Au2GaAlSe4 in I-4 / r²SCAN+rVV10 / density: 6.97 g/cm³ / energy above competing phases: 112 meV/atom / cohesive energy: 3.59 eV/atom
In2GeSe in I-42d / r²SCAN+rVV10 / density: 5.42 g/cm³ / energy above competing phases: 13 meV/atom / cohesive energy: 3.32 eV/atom